Computed values

r2SCAN + T-matrix and Boltzmann transport gives lithium replacing gallium (Li_Ga) in ZnInGaO4 (space group R3m, no. 160) (ordered approximant, net defect charge -2 e, 1×10²⁶ defects/m³, e-ph scattering omitted) (remark: this method missed its lab check on dopants that give free carriers; the real, disordered material conducts heat much less well) a mean phonon-defect scattering rate from the mass change alone (0.5 THz) of 0.0045 ns⁻¹, a mean phonon-defect scattering rate from the mass change alone (1 THz) of 0.067 ns⁻¹, a mean phonon-defect scattering rate from the mass change alone (1.5 THz) of 0.33 ns⁻¹, a mean phonon-defect scattering rate from the mass change alone (2 THz) of 0.90 ns⁻¹, a mean phonon-defect scattering rate from the mass change alone (3 THz) of 1.5 ns⁻¹ and a mean phonon-defect scattering rate from the mass change alone (4 THz) of 4.2 ns⁻¹.
r2SCAN + T-matrix and Boltzmann transport gives platinum on a lattice site (Pt_C) in diamond (C) (defect density 1e20 cm-3, -1 charge state, 3 unpaired spins, electron-phonon scattering not included) (remark: this method missed its lab check on dopants that give free carriers; leaves out scattering by the defect's spin or reorientation) a mean phonon-defect scattering rate from the mass change alone (4 THz) of 33 ns⁻¹, a mean phonon-defect scattering rate from the mass change alone (6 THz) of 1600 ns⁻¹, a mean phonon-defect scattering rate from the mass change alone (8 THz) of 210 ns⁻¹, a mean phonon-defect scattering rate from the mass change alone (12 THz) of 73 ns⁻¹, a mean phonon-defect scattering rate from the mass change alone (16 THz) of 53 ns⁻¹ and a mean phonon-defect scattering rate from the mass change alone (24 THz) of 76 ns⁻¹.
HSE06 (partly with r2SCAN force constants) + T-matrix and Boltzmann transport predicts that niobium replacing carbon (Nb_C) in beta-SiC (charge state +1, off-center Nb, free-carrier scattering neglected, defect concentration 1×10²⁰ cm⁻³) (remark: the same calculation in r2SCAN missed its lab check on dopants that give free carriers; from a small supercell, whose images affect the defect strongly) has a mean phonon-defect scattering rate from the mass change alone (2 THz) of 0.66 ns⁻¹, a mean phonon-defect scattering rate from the mass change alone (3 THz) of 4.8 ns⁻¹, a mean phonon-defect scattering rate from the mass change alone (4 THz) of 28 ns⁻¹, a mean phonon-defect scattering rate from the mass change alone (6 THz) of 340 ns⁻¹, a mean phonon-defect scattering rate from the mass change alone (8 THz) of 98 ns⁻¹ and a mean phonon-defect scattering rate from the mass change alone (12 THz) of 66 ns⁻¹.
r2SCAN + T-matrix and Boltzmann transport gives antimony replacing boron (Sb_B) in zinc blende BP (charge state +2, free-carrier scattering neglected, defect concentration 1 × 10²⁰ cm⁻³) (remark: this method missed its lab check on dopants that give free carriers) a mean phonon-defect scattering rate from the mass change alone (1.5 THz) of 0.54 ns⁻¹, a mean phonon-defect scattering rate from the mass change alone (2 THz) of 2.1 ns⁻¹, a mean phonon-defect scattering rate from the mass change alone (3 THz) of 22 ns⁻¹, a mean phonon-defect scattering rate from the mass change alone (4 THz) of 310 ns⁻¹, a mean phonon-defect scattering rate from the mass change alone (6 THz) of 120 ns⁻¹ and a mean phonon-defect scattering rate from the mass change alone (8 THz) of 76 ns⁻¹.
r2SCAN + T-matrix and Boltzmann transport gives yttrium replacing boron (Y_B) in cubic BAs (space group F-43m, no. 216) (q = 0, Y displaced into an interstitial–vacancy-like geometry, n_def = 1 × 10²⁰ cm⁻³) (remark: this method missed its lab check) a mean phonon-defect scattering rate from the mass change alone (1.5 THz) of 0.29 ns⁻¹, a mean phonon-defect scattering rate from the mass change alone (2 THz) of 1.1 ns⁻¹, a mean phonon-defect scattering rate from the mass change alone (3 THz) of 11 ns⁻¹, a mean phonon-defect scattering rate from the mass change alone (4 THz) of 78 ns⁻¹, a mean phonon-defect scattering rate from the mass change alone (6 THz) of 30 ns⁻¹ and a mean phonon-defect scattering rate from the mass change alone (8 THz) of 28 ns⁻¹.
PBEsol (partly with r2SCAN force constants) + T-matrix and Boltzmann transport predicts that lanthanum replacing gallium (La_Ga) in beta-Ga2O3 (oct. Ga site, uncharged, defect conc. 1E20/cm³) (remark: the same calculation in r2SCAN missed its lab check) has a mean phonon-defect scattering rate from the mass change alone (1.5 THz) of 0.64 ns⁻¹, a mean phonon-defect scattering rate from the mass change alone (2 THz) of 3.3 ns⁻¹, a mean phonon-defect scattering rate from the mass change alone (3 THz) of 35 ns⁻¹, a mean phonon-defect scattering rate from the mass change alone (4 THz) of 38 ns⁻¹ and a mean phonon-defect scattering rate from the mass change alone (6 THz) of 15 ns⁻¹.
HSE06 (partly with r2SCAN force constants) + T-matrix and Boltzmann transport gives phosphorus replacing aluminum (P_Al) in corundum (Al2O3) (charge state -2, off-center P, free-carrier scattering neglected, defect concentration 1×10²⁰ cm⁻³) (remark: the same calculation in r2SCAN missed its lab check on dopants that give free carriers) a mean phonon-defect scattering rate from the mass change alone (2 THz) of 0.0016 ns⁻¹, a mean phonon-defect scattering rate from the mass change alone (3 THz) of 0.0091 ns⁻¹, a mean phonon-defect scattering rate from the mass change alone (4 THz) of 0.033 ns⁻¹, a mean phonon-defect scattering rate from the mass change alone (6 THz) of 0.30 ns⁻¹, a mean phonon-defect scattering rate from the mass change alone (8 THz) of 1.8 ns⁻¹ and a mean phonon-defect scattering rate from the mass change alone (12 THz) of 2.4 ns⁻¹.
r2SCAN + T-matrix and Boltzmann transport predicts that sulfur replacing oxygen (S_O) in ZnO (with 1 × 10²⁰ cm⁻³ of charge-neutral defects) (remark: this method missed its lab check) has a mean phonon-defect scattering rate from the mass change alone (1.5 THz) of 0.051 ns⁻¹, a mean phonon-defect scattering rate from the mass change alone (2 THz) of 0.17 ns⁻¹, a mean phonon-defect scattering rate from the mass change alone (3 THz) of 1.3 ns⁻¹ and a mean phonon-defect scattering rate from the mass change alone (4 THz) of 0.98 ns⁻¹.